DFT results

Crystal & Space group & Case & Functional & Remark & Result \\
\hline
hexagonal Nb4ZnSnC2 & #187 & - & DFT (PBEsol) & - & c33 260.2 GPa; c44 103.9 GPa; Poisson's ratio νH in the Hill approximation 0.264; longitudinal sound speed in the polycrystalline material 6.116 km/s; aggregate shear-wave velocity VS 3.463 km/s; Debye temperature derived from elastic moduli 466.2 K \\
Ca2PbSb2 & Immm & - & hybrid DFT (HSE06) & - & formation energy from the elements -0.73 eV per atom \\
hexagonal Mo4GaGeC2 & #187 & - & hybrid DFT (HSE06) & - & theoretical VBM–CBM gap 0.00 eV \\
tetragonal TiVN & #129 & - & DFT (PBEsol) & - & N(E) within ~0.2 eV of EF 0.464 states/eV per atom; modulus of rigidity (Hill average) 137.2 GPa; Hill Young's modulus EH 346.7 GPa; c11 402.2 GPa; c12 187.3 GPa; c13 143.3 GPa \\
trigonal K3Ta2BiO9 & #164 & - & MACE-MPA-0 (machine-learned potential) & - & min. optical phonon freq. at Γ (imag. as negative) 117.0 cm^-1 \\
CoNiCu & I4mm & - & OFR2 & - & N(E) within ~0.2 eV of EF 0.823 states/eV per atom; average Fermi velocity 3.431 10⁵ m/s; spin polarization near the Fermi level -63.52 %; largest on-site spin moment 1.720 Bohr magnetons \\
orthorhombic Ga2Al2As3Bi & #35 & - & DFT-LDA & - & formation energy from the elements -0.23 eV per atom \\
rhombohedral Ca2AuO2Br & #166 & ε_biax = -3% in the (0001) plane & hybrid DFT (HSE06) & - & theoretical VBM–CBM gap 3.93 eV \\
InNbO4 & C2/m & - & BEEF-vdW & doubtful: it includes the strain energy of another functional's geometry & formation energy from the elements -2.27 eV per atom \\
tetragonal AlNO4 & #82 & - & MACE-MPA-0 (machine-learned potential) & - & c44 31.90 GPa; Poisson's ratio νH in the Hill approximation 0.290; longitudinal sound speed in the polycrystalline material 6.502 km/s; aggregate shear-wave velocity VS 3.537 km/s; Debye temperature derived from elastic moduli 522.8 K \\
CdHgTe2 & P-4m2 & at 8 GPa & AM05 & - & V/N 30.6 Å^3/atom \\
orthorhombic CaYC4 & #65 & - & optB88-vdW & - & theoretical VBM–CBM gap 0.00 eV \\
trigonal TiGeS2Se2 & #164 & - & rVV10 & - & V/N 21.7 Å^3/atom \\
trigonal RbLiZrF6 & #149 & - & DFT-LDA & - & bulk modulus B0 33 GPa \\
hexagonal MoN2 & #194 & uniaxial [11-20] strain of +1.2% & DFT (r2SCAN) & - & V/N 9.5 Å^3/atom \\
Mg3Zr2 & R-3m & - & SevenNet-l3i5 (machine-learned potential) & - & V/N 23.5 Å^3/atom \\
cubic Y2PdAg & #225 & - & DFT (r2SCAN) & - & formation energy from the elements -0.61 eV per atom \\
tetragonal Ti4Mo & #87 & - & DFT (PBEsol) & - & ρλ product along [001] 5.116 10⁻¹⁶ Ω m² \\
tetragonal CsCdAs & #129 & - & TASK & - & harmonic mean of the directional hole effective masses 0.537 mₑ \\
tetragonal KInH2F4 & #97 & - & DFT-LDA & - & theoretical Eg^dir 3.792 eV \\
tetragonal NbRh2Al3 & #123 & - & DFT (PBEsol) & - & N(E) within ~0.4 eV of EF 0.380 states/eV per atom; highest phonon frequency at q = 0 for the cell used in the calculation 399.1 cm^-1 \\
hexagonal BaPdO3 & #186 & - & DFT (PBEsol) & without LO-TO splitting & highest optical phonon frequency at Γ 600 cm^-1 \\
orthorhombic ZrRuRhZn & #47 & - & rev-vdW-DF2 & - & N(E) within ~0.2 eV of EF 0.584 states/eV per atom; average Fermi velocity 3.849 10⁵ m/s \\
tetragonal ordered Mg0.8Zn0.2Se & #119 & - & SevenNet-l3i5 (machine-learned potential) & - & modulus of rigidity (Hill average) 18.08 GPa; Hill Young's modulus EH 47.93 GPa; c11 74.78 GPa; c12 23.32 GPa; c13 38.56 GPa; c33 61.09 GPa \\